We ran r2SCAN on Lu2Sc2SiBiTe2 (C2/m) and found that its net magnetization is 0.00 μB per atom.

When RbSbS2 (C2/c) is calculated with r2SCAN+rVV10, the net magnetization is 0.00 μB per atom.

We ran HSE06 on LuN (lutetium nitride) (Fm-3m) and found that its net magnetization is 0.00 μB per atom.

When Li3Pd intermetallic (Fm-3m) is calculated with r2SCAN, the net magnetization is 0.00 μB per atom.

We ran r2SCAN on NbCd4 intermetallic (I4/mmm) and found that its net magnetization is 0.00 μB per atom.

We ran optB86b-vdW on Bi2Te3 (bismuth telluride) (C2/m) and found that its net magnetization is 0.00 μB per atom.

We ran r2SCAN on Rb2LiFeF6 (rubidium lithium iron fluoride) (Fm-3m) and found that its net magnetization is 0.00 μB per atom.

When V2O2ClF (I4/m) is calculated with r2SCAN+U (remark: the magnetic order is undecided), the net magnetization is 0.67 μB per atom.

We ran r2SCAN on ErTaO4 (erbium tantalum oxide) (P2/c) (remark: 4f moments left out) and found that its net magnetization is 0.00 μB per atom.

We ran r2SCAN on Y4As3Se (I4/mmm) and found that its net magnetization is 0.00 μB per atom.

We ran r2SCAN+U on Pb4Bi3Fe2Cr3O16 (P3m1) and found that its net magnetization is 0.00 μB per atom.

We ran r2SCAN on MgZn7O8 (P3m1) and found that its net magnetization is 0.00 μB per atom.

We ran r2SCAN+rVV10 on ZrMgTe2IBr (P3m1) and found that its net magnetization is 0.00 μB per atom.

We ran r2SCAN on AuScS2 (R-3m) and found that its net magnetization is 0.00 μB per atom.

When ordered Hg0.5Cd0.5P2 (Pc) is calculated with r2SCAN+rVV10, the net magnetization is 0.00 μB per atom.

When ordered Ba0.125Sr0.875TiO3 (Pm-3m) is calculated with r2SCANh, the net magnetization is 0.00 μB per atom.

We ran r2SCAN+U on MoBO3 (P63/m) and found that its net magnetization is 0.00 μB per atom.

When FeGa2Al intermetallic (P-421m) is calculated with r2SCAN, the net magnetization is 0.00 μB per atom.

When CoZn3 (R3) is calculated with r2SCAN (remark: the magnetic order is undecided), the net magnetization is 0.25 μB per atom.

We ran r2SCAN+rVV10 on TiNbS4 (P63/mmc) and found that its net magnetization is 0.00 μB per atom.

When Ba2IrB (barium iridium boride) (Cmcm) is calculated with optB86b-vdW, the net magnetization is 0.00 μB per atom.

When Li3InBi2 intermetallic (I-42d) is calculated with r2SCAN+rVV10, the net magnetization is 0.00 μB per atom.

When AgPa3N4Se2 (R3m) is calculated with r2SCAN, the net magnetization is 0.00 μB per atom.

We ran PBEsol on AgNb3Ru3Te8 (R3) and found that its net magnetization is 0.00 μB per atom.